DFT results

formula	functional	remark	Ta-C separation at the saddle point for the dissociating bond [Å]	imaginary frequency of the transition state (magnitude, rigid slab) [cm-1]	net Bader charge of the adsorbate at the transition state [e]	ZPE(TS) − ZPE(reactant state) [eV]
fragmentation Ta(CH<sub>3</sub>)(NH<sub>2</sub>)Cl<sub>2</sub>(a) → Ta(NH<sub>2</sub>)Cl<sub>2</sub>(a) + CH<sub>3</sub>(a) on (10-11)-oriented ε-TaN with nitrogen termination	rev-vdW-DF2	the barrier may be too low, as DFT didn't follow the whole path	3.04	113	-0.41	-0.03